Calculated properties

(311)-oriented fcc Ag surface, 9.8 Å thin film
functional: PBEsol+D3(BJ)
remark: doubtful: it includes the strain energy of another functional's geometry
surface energy: 1.81 J/m²
observed: Ag (Fm-3m): mean surface energy = 1.14 J/m² (crystal-vapor)

(001)-oriented Sr3Si2As4 surface (C2/c, #15), 6.2 Å thin film
functional: PBEsol
surface energy: 0.46 J/m²

(100)-oriented Pt2AgGa2 surface (P4/mbm, #127), 7.4 Å thin film
functional: optB88-vdW
remark: doubtful: it includes the strain energy of another functional's geometry
surface energy: 1.42 J/m²

(101)-oriented TiNiSi2 surface (P4/nmm, #129), 9.8 Å thin film
functional: PBEsol
surface energy: 2.26 J/m²